Calculated properties

LDA (VWN) predicts that a nanosheet of niobium molybdenum selenide NbMoSe4 (+0.8% biaxial strain in its plane) has a density of states within about 0.2 eV of the Fermi level of 0.636 states/eV per atom.

r2SCAN gives trigonal hafnium tantalum aluminum carbide HfTaAlC [P-3m1, #164] a density of states within about 0.2 eV of the Fermi level of 0.294 states/eV per atom.

r2SCAN predicts that Ru3Mo5 [C2/m] has a density of states within about 0.2 eV of the Fermi level of 0.941 states/eV per atom.

Experiment gives FeBr2 (P-3m1) an ordered moment of 4.2 μB (for Fe, 4.2 K). PBE predicts that CdI2-type FeBr2 [P-3m1, #164] has a density of states within about 0.2 eV of the Fermi level of 0.878 states/eV per atom, a mean Fermi velocity of 1.380 10⁵ m/s, a spin polarisation near the Fermi level of -100 % and a largest spin moment on one atom of 3.489 μB.

PBE+D3(BJ) gives rhombohedral NbSSe [R3m, #160] (on the lattice of MoSSe) a density of states within about 0.2 eV of the Fermi level of 0.818 states/eV per atom and a mean Fermi velocity of 2.588 10⁵ m/s.

PBE gives tetragonal WRu intermetallic [P4/mmm, #123] a density of states within about 0.2 eV of the Fermi level of 1.005 states/eV per atom and a mean Fermi velocity of 5.859 10⁵ m/s.

PBE predicts that MgZn5Sb4 [P-42m] (at 1.5 GPa) (remark: doubtful) has a density of states within about 0.2 eV of the Fermi level of 0.196 states/eV per atom.

r2SCAN gives tetragonal ordered W0.875Mo0.125 [P-4m2, #115] (-0.8% uniaxial strain along [001]) a density of states within about 0.2 eV of the Fermi level of 0.300 states/eV per atom.

PBEsol gives a nanosheet of BiNiSbTe4 a density of states within about 0.2 eV of the Fermi level of 0.717 states/eV per atom and a largest spin moment on one atom of 0.000 μB.

SCAN predicts that monoclinic AsGaSb2N4 [Pm, #6] (on the lattice of AsGaAl2N4) has a density of states within about 0.2 eV of the Fermi level of 0.265 states/eV per atom.

AM05+U predicts that cubic DyPtBi intermetallic [F-43m, #216] (+0.5% biaxial strain in the (001) plane) (remark: doubtful: the cells may be in different spin or electronic states, so their differences needn't come from the stated change) has a density of states within about 0.2 eV of the Fermi level of 0.087 states/eV per atom, a spin polarisation near the Fermi level of -26.91 % and a largest spin moment on one atom of 4.968 μB.

BLYP gives a sheet of MoReTe4 a density of states within about 0.2 eV of the Fermi level of 0.361 states/eV per atom.

PBEsol predicts that PtPdGeSi [Pmn21] (on the lattice of PtNiGeSi) has a density of states within about 0.2 eV of the Fermi level of 0.211 states/eV per atom.

LDA gives tetragonal FeCoNiAl intermetallic [P4mm, #99] (+4.5% shear strain between [100] and [001]) a density of states within about 0.2 eV of the Fermi level of 1.026 states/eV per atom, a mean Fermi velocity of 2.063 10⁵ m/s, a spin polarisation near the Fermi level of -60.61 % and a largest spin moment on one atom of 2.615 μB.

SCAN gives K2TiMoO6 [P4/mmm] a density of states within about 0.2 eV of the Fermi level of 0.092 states/eV per atom.

PBE predicts that rhombohedral Ni2Al5 intermetallic [R-3m, #166] (-0.8% biaxial strain in the (0001) plane) has a density of states within about 0.2 eV of the Fermi level of 0.375 states/eV per atom.

PBE gives tetragonal hafnium tungsten silicide HfWSi2 [P4/mmm, #123] a density of states within about 0.2 eV of the Fermi level of 0.617 states/eV per atom and a mean Fermi velocity of 3.869 10⁵ m/s.

PBEsol predicts that cubic AgCu2In intermetallic [F-43m, #216] (at 2 GPa) has a density of states within about 0.2 eV of the Fermi level of 0.264 states/eV per atom and a mean Fermi velocity of 12.89 10⁵ m/s.

LDA gives WC-type VN [P-6m2, #187] (+2% uniaxial strain along [1-100]) a density of states within about 0.2 eV of the Fermi level of 0.170 states/eV per atom, an energy relative to the unstrained cell of 6.160 meV/atom and a uniaxial stress, positive in tension of 11.90 GPa.

r2SCAN gives Cr2SbTe [P-6m2] a density of states within about 0.2 eV of the Fermi level of 0.340 states/eV per atom, a mean Fermi velocity of 4.718 10⁵ m/s, a spin polarisation near the Fermi level of 42.42 % and a largest spin moment on one atom of 3.211 μB.

BLYP predicts that tetragonal ThPb intermetallic [I41/amd, #141] has a density of states within about 0.2 eV of the Fermi level of 1.230 states/eV per atom and a mean Fermi velocity of 3.137 10⁵ m/s.

LDA gives CrFeB8 [P2/m] a density of states within about 0.2 eV of the Fermi level of 0.213 states/eV per atom.

LDA gives hexagonal CuLi4AsF3 [P6/mmm, #191] (+2.25% uniaxial strain along [0001], other dimensions held) a density of states within about 0.2 eV of the Fermi level of 0.453 states/eV per atom.

LDA gives monoclinic Ti2NiAl5 intermetallic [P2, #3] (at 8 GPa) a density of states within about 0.2 eV of the Fermi level of 0.563 states/eV per atom.

r2SCAN predicts that monoclinic strontium hafnium tantalum oxide Sr2HfTaO6 [C2/m, #12] has a density of states within about 0.2 eV of the Fermi level of 0.217 states/eV per atom.

PBE predicts that hexagonal YZn5 intermetallic [P6/mmm, #191] (remark: doubtful) has a density of states within about 0.2 eV of the Fermi level of 0.346 states/eV per atom.

PBEsol predicts that Ti2CrCN2 [P-3m1] (-2.25% biaxial strain in the (11-20) plane, other dimensions held) has a density of states within about 0.2 eV of the Fermi level of 0.313 states/eV per atom, a spin polarisation near the Fermi level of -14.41 %, a largest spin moment on one atom of 2.113 μB, an energy relative to the unstrained cell of 21.16 meV/atom and a mean in-plane stress, positive in tension of -17.10 GPa.

PBEsol gives trigonal In3NSb2 [P3m1, #156] (on the lattice of In3NAs2) a density of states within about 0.2 eV of the Fermi level of 0.270 states/eV per atom.

r2SCAN gives cubic VMn intermetallic [Pm-3m, #221] a density of states within about 0.2 eV of the Fermi level of 0.264 states/eV per atom and a mean Fermi velocity of 5.955 10⁵ m/s.

PBE predicts that CdI2-type TiTe2 has a density of states within about 0.2 eV of the Fermi level of 0.449 states/eV per atom and a mean Fermi velocity of 3.751 10⁵ m/s.

PBE predicts that monoclinic W2VGe3Si3 [Cm, #8] (-3% biaxial strain in the (001) plane) has a density of states within about 0.2 eV of the Fermi level of 0.311 states/eV per atom.

PBE+D3(BJ) predicts that a sheet of Ti4SSeTe6 has a density of states within about 0.2 eV of the Fermi level of 0.457 states/eV per atom.